DFT results

An O atom (bonded to 1 In, 1 Ga and 1 Zn; 2.46 Å from the defect) at interstitial H (charge +1; as a hydroxyl; nearest metals Zn at 2.4 Å, Zn at 2.4 Å, Ga at 2.7 Å, In at 2.9 Å and Zn at 3.4 Å) in low-density amorphous InGaZnO4 (4.75 g/cm³) was studied in r²SCAN (remark: such values missed their lab check; a learned potential made the glass), where its ¹⁷O quadrupole coupling constant (C_Q) equals 5.19 MHz and its quadrupole asymmetry parameter η equals 0.31.